DFT results

crystal & symmetry & system & functional & c33 [GPa] & c44 [GPa] & E_strained − E_unstrained [meV/atom] & mean in-plane normal stress in the tension-positive convention [GPa] & Poisson's ratio νH in the Hill approximation & polycrystalline P-wave velocity [km/s] \\
\hline
ordered Sc₀.₅Ga₀.₅N & R3̄m & +1% biaxial strain in the (0001) plane & DFT (PBEsol) & 406.3 & 82.28 & 3.148 & 4.962 & 0.297 & 7.656 \\
GaBP2 & P3m1 & +1% biaxial strain in the (0001) plane & DFT (PBEsol) & 301.3 & 65.54 & 2.223 & 2.544 & 0.199 & 7.501 \\